Computed values

When Sc₂AlGaN₄ (scandium aluminum gallium nitride) [No. 12] ((001) biaxial strain, ε = +2.4%) is calculated with PET-OMAD-S (machine-learned potential), the average volume per atom is 10.3 A^3/atom.

When Pb₃SnTe₄ (lead tin telluride) [No. 12] is calculated with DFT-LDA (remark: doubtful), the hole conductivity effective mass (directional harmonic mean) is 0.057 m_0.

We ran PET-OMat-S (machine-learned potential) on Be₂SnGeAs₄ [No. 82] and found that its average volume per atom is 21.6 A^3/atom.

We ran r2SCAN+D3(BJ)-ATM on CsRbSn₂Br₆ (cesium rubidium tin bromide) [No. 155] and found that its average volume per atom is 38.0 A^3/atom.

We ran r2SCAN meta-GGA on WN₂ (tungsten nitride) [No. 187] ((101̄0) biaxial strain, ε = -2.4%) and found that its total (electronic + ionic) dielectric constant is 12.9.

When AsNO [No. 9] is calculated with evGW0@r2SCAN, the calculated minimum direct band gap is 5.836 eV.

When Cd₂Zn₂S₃Se [No. 35] is calculated with DFT-LDA, the vt (polycrystal) is 2.235 km s⁻¹ and the ΘD (elastic) is 266.2 K.

We ran r2SCAN meta-GGA on Cd3AsBr3 [Pm] and found that its heat of formation is -0.81 eV atom⁻¹.

We ran SevenNet-0 (machine-learned potential) on LuZnSn₂ intermetallic [No. 129] and found that its average volume per atom is 23.0 A^3/atom.

When TiCuZnGa intermetallic [No. 47] is calculated with r2SCAN meta-GGA, the average volume per atom is 14.2 A^3/atom.

When PdPbF6 [R-3] (+2% biaxial strain in the (0001) plane) is calculated with HSE06 hybrid DFT (remark: doubtful: it relaxed to a cell whose proportions differ from the given one's by over 8%; without LO-TO splitting), the highest Γ-point phonon frequency is 575 1/cm.

When CsNaZnS₂ (cesium sodium zinc sulfide) [No. 15] is calculated with DSH, the calculated bandgap is 4.60 eV.